Simulation summary

F-decorated O vacancy near the SiO$_2$/Si(001) interface in model 3, distance from interface 1 into the amorphous SiO$_2$: 0.4 Å | hybrid DFT (HSE06) (remark: one site in one model; the passivant doesn't stay bonded at the defect; its rebonding leaves an atom further out short of a bond; its depth differs with its charge; not checked against measurements) | ΔE$_{pass}$ (molecular F$_2$ reference, E$_F$ at Si midgap, negative if exothermic) -3.66 eV | reaction energy ΔE of defect + HF → passivated defect + 1/2 H$_2$ (Fermi level at Si midgap, negative when exothermic) -0.76 eV
dissociation of adsorbed WO$_2$Cl$_2$ into adsorbed WOCl$_2$ and O on I-covered, Si-terminated tetragonal WSi$_2$(112) (5.6 I nm⁻²), slab area 1.24 × 10⁻¹⁴ cm² per cell | harmonic transition-state theory on r2SCAN+rVV10//rev-vdW-DF2 (remark: the same calculation in rev-vdW-DF2 missed its lab check on clean surfaces' barriers; the surface itself rearranges; counts from the reactant's rearranged layer; the top may be too high, as its layer is in a higher form than the reactant's; may include a further rebuilding of the surface; may be too fast, as any rise to the separated fragments isn't counted) | log10 of the reactive uptake coefficient at 300 °C, excluding site blocking by the layer 0.0
Al(111) (clean surface), C atom (bonded to 2 H, N and C; one of 4 alike) of intact adsorbed Hf(NEtMe)4, at a coverage of 0.69/nm² | r2SCAN on r2SCAN+rVV10 geometries | Bader atomic charge q(C) in the electronic ground state 0.33 e | Q$_{Bader}$ of C (final state, incl. core-hole charge) -0.76 e | increase in the adsorbate's Bader electron population with the core hole (an overestimate of the charge transfer) 0.48 | difference between the highest and lowest initial-state C 1s shifts of like atoms 0.38 eV
In interstitial near the amorphous HfO$_2$/amorphous In$_3$GaZn$_2$O$_8$ interface, interface 1, 0.7 Å deep in a-In$_3$GaZn$_2$O$_8$, charge +3 bonded to 5 O, charge +1 bonded to 1 Hf + 3 O + 1 Zn | hybrid DFT (HSE06) (remark: one site in one model; one charge is only metastable; the glass itself may hold the carrier; this method missed its lab check; includes rebonding) | ΔQ (+3/+1) 18.1 amu^½ Å
HCl-assisted oxidation by H$_2$O$_2$ in water of the Ge-Si bond in a GeH$_2$(OH)-SiH$_3$ cluster representing SiGe, +3 explicit H2O, [preassociated etchant] = 1 M, stepwise oxidation | LC-ωPBE-D3(BJ)/SMD//B3LYP-D4 (remark: this method missed its lab check; in ωB97M-V/SMD it lies below a neighboring minimum, so is no barrier from that side) | activation free energy ΔG‡ from the isolated reactants to TS1 at 25 °C (H transfer with formation of the Si-O bond) 66.8 kJ mol⁻¹
a-InGaZnO (In:Ga:Zn = 1:2:1), Ga atom (bonded to 4 O; 3.46 Å from the defect) at interstitial H (charge -1; as H on metal; nearest metals Zn at 1.6 Å, Zn at 1.8 Å, Zn at 2.9 Å, In at 3.3 Å and Ga at 3.5 Å) | DFT (r2SCAN) (remark: not checked against measurements; a learned potential made the glass; usually not the lowest form at this charge; includes a lasting rearrangement of the glass; without the cell's charged background, about 0.2 eV higher per unit of positive charge; with the core hole its sign may differ) | Ga 1s XPS binding energy shift (initial-state approximation) referenced to the mean of all Ga sites in the defect-free film 0.46 eV | Ga 1s binding energy shift in the initial-state approximation, relative to the same atom without the defect -0.06 eV
α-quartz SiO$_2$(0001) with a surface concentration of geminal silanols of 9.7 × 10¹⁴ cm⁻², ordered monolayer of the aminosilane C15H36N2Si (O-H* + R-SiMe2(NMe2) → O-SiMe2R* + HNMe2, R = 11-aminoundecyl), 3.25 × 10¹⁴ molecules/cm², 2 per cell | rev-vdW-DF2 (remark: this kind of calculation missed its lab check; such tilts were far too large) | tail tilt ⟨θ⟩ from the surface normal 53.5 deg
aluminum-doped cubic ZnS (space group F-43m), 3.12% Zn-site substitution, 8.0×10²⁰ cm⁻³, neutral dopants in a periodic supercell, undoped r2SCAN lattice parameters, without SOC | LAK on r2SCAN geometries (remark: not checked against measurements; the sampled k-points may miss some valleys) | Fermi energy measured from the bottom of the conduction band in the dopant-free host with as many added electrons and a uniform neutralizing background 0.922 eV